DFT results

formula	case	theory	remark	energy of the final state relative to the neutral dangling bond alone, H2 in the gas and a hole at the valence edge of Si [eV]
Si dangling bond (three Si back bonds) near the interface of HfO$_{2}$/SiO$_{2}$/Si(001)	0.4 Å into the Si from interface 1, the upper (001) face of Si against SiO2, total charge +1, reaction: Si-H + H on an anion → bare Si + H2	DFT-r2SCAN	one path at one site in one model; the products have a lower arrangement; the same calculation in HSE06 missed its lab check	0.14
Si dangling bond back-bonded to three Si atoms near the Al$_{2}$O$_{3}$/Si(001) interface	0.9 Å into the Si from interface 1, the upper (001) face of Si against Al2O3, total charge +1, reaction: Si-H + H on an anion → bare Si + H2	DFT-r2SCAN	one path at one site in one model; the end is hardly a minimum; the same calculation in HSE06 missed its lab check	0.48